Computed values

r2SCAN+rVV10 predicts that RbBiHgI6 [P312, no. 149] has an occupied Hg 5d band center relative to the valence band maximum of -5.78 eV, an I 5p electron count per atom (filled states) of 5.4 and an occupied I 5p band center relative to the valence band maximum of -1.11 eV.
r2SCAN+rVV10 gives FrPaAs2 [R-3m, no. 166] an occupied As 4p band center relative to the valence band maximum of -1.22 eV.
r2SCAN+rVV10 gives SnIr2S5 [P2/m, no. 10] an occupied S 3p band center relative to the valence band maximum of -3.92 eV.
r2SCAN+rVV10 gives RbPb3Br7 [C2/m, no. 12] an occupied Br 4p band center relative to the valence band maximum of -1.59 eV.
r2SCAN+rVV10 gives CmHCl2 [R3m, no. 160] an occupied Cl 3p band center relative to the valence band maximum of -2.67 eV.
r2SCAN+U predicts that RbBaPuBr6 [P-31c, no. 163] has an occupied Pu 5f band center relative to the valence band maximum of -0.56 eV, a Br 4p electron count per atom (filled states) of 5.5 and an occupied Br 4p band center relative to the valence band maximum of -1.91 eV.
r²SCAN gives ScAsS [Pnma, no. 62] an occupied S 3p band center relative to the valence band maximum of -3.30 eV.
r2SCAN+rVV10 predicts that TlAgTe [Pnma, no. 62] has an occupied Te 5s band center relative to the valence band maximum of -11.10 eV, a Te 5p electron count per atom (filled states) of 4.5 and an occupied Te 5p band center relative to the valence band maximum of -2.43 eV.
r2SCAN+rVV10 predicts that Ba2LaInTe5 [Cmc21] has an occupied In 5s band center relative to the valence band maximum of -5.82 eV, an In 5p electron count per atom (filled states) of 1.8, a Te 5s electron count per atom (filled states) of 1.8, an occupied Te 5s band center relative to the valence band maximum of -10.01 eV, a Te 5p electron count per atom (filled states) of 4.8 and an occupied Te 5p band center relative to the valence band maximum of -1.53 eV.
r2SCAN+U+rVV10 gives Cs2TlMoBr6 [Fm-3m, no. 225] an occupied Mo 4d band center relative to the valence band maximum of -2.44 eV, a Br 4p electron count per atom (filled states) of 5.5 and an occupied Br 4p band center relative to the valence band maximum of -1.74 eV.
r2SCAN+rVV10 predicts that AgInCl4 [P-42c] has an occupied Cl 3p band center relative to the valence band maximum of -2.27 eV.
r²SCAN predicts that BaCe2NiS5 [I4/mcm] has an occupied Ni 3d band center relative to the valence band maximum of -2.88 eV, a S 3p electron count per atom (filled states) of 4.8 and an occupied S 3p band center relative to the valence band maximum of -3.16 eV.
r2SCAN+rVV10 predicts that Cs4InSbBr12 [P4/mmm] has an occupied Sb 5s band center relative to the valence band maximum of -10.51 eV, a Sb 5p electron count per atom (filled states) of 2.4, a Br 4p electron count per atom (filled states) of 5.4 and an occupied Br 4p band center relative to the valence band maximum of -1.60 eV.
r2SCAN+rVV10 gives Tl2HgSnS4 [I-42m, no. 121] an occupied Sn 5s band center relative to the valence band maximum of -8.65 eV, a Sn 5p electron count per atom (filled states) of 2.0, a S 3p electron count per atom (filled states) of 4.7 and an occupied S 3p band center relative to the valence band maximum of -2.54 eV.
r2SCAN+rVV10 gives Sr3Ga2As4 [C2/c, no. 15] an occupied As 4p band center relative to the valence band maximum of -2.16 eV.
r2SCAN+rVV10 gives BaSm2Te4 [Pnma] an occupied Te 5p band center relative to the valence band maximum of -1.91 eV.